* 3C-SiC (F-43m): GFN1-xTB (tight binding) mixing energy relative to C and Si in the Fd-3m structure 27.48 meV atom⁻¹
* cubic Si5C3 (#215): PBEsol (remark: doubtful) mixing energy relative to C and Si in the Fd-3m structure 170.4 meV atom⁻¹